Sm2Ta3O8S2 (Pbam) | DFT-r2SCAN (remark: 4f moments left out) | maximum local magnetic moment 0.28 Bohr magnetons | magnetization 0.00 T | magnetic energy difference ΔE = E_other − E_FM (lowest-energy other order) -114 meV per magnetic atom
Ho2In (P6_3/mmc) | DFT-r2SCAN (remark: 4f moments left out; the magnetic order is undecided) | maximum local magnetic moment 0.27 Bohr magnetons | magnetization 0.11 T | abs(P(E_F)) 60 % | magnetic energy difference ΔE = E_other − E_FM (lowest-energy other order) 1 meV per magnetic atom
Ra2V3O9 (Cc) | r²SCAN+U | maximum local magnetic moment 0.71 Bohr magnetons | magnetization 0.00 T | magnetic energy difference ΔE = E_other − E_FM (lowest-energy other order) -3 meV per magnetic atom
Zr3C2H (P-3m1) | DFT-r2SCAN (remark: the magnetic order is undecided) | maximum local magnetic moment 0.09 Bohr magnetons | magnetization 0.09 T | abs(P(E_F)) 50 %
Ca47FeSn16O16 (Cm) | DFT-r2SCAN (remark: the magnetic order is undecided) | maximum local magnetic moment 3.07 Bohr magnetons | magnetization 0.00 T | abs(P(E_F)) 0.00 % | magnetic energy difference ΔE = E_other − E_FM (lowest-energy other order) -2 meV per magnetic atom
Mg4AuTi5O16 (P1) | DFT-r2SCAN | maximum local magnetic moment 0.31 Bohr magnetons | magnetization 0.00 T | magnetic energy difference ΔE = E_other − E_FM (lowest-energy other order) -14 meV per magnetic atom
chromium tantalate (CrTaO4) (Cmmm) | DFT-HSE06 | maximum local magnetic moment 2.47 Bohr magnetons | magnetization 0.00 T | magnetic energy difference ΔE = E_other − E_FM (lowest-energy other order) -5 meV per magnetic atom
Ca16BiMo15O48 (P1) | r²SCAN+U | maximum local magnetic moment 1.65 Bohr magnetons | magnetization 0.04 T | magnetic energy difference ΔE = E_other − E_FM (lowest-energy other order) -21 meV per magnetic atom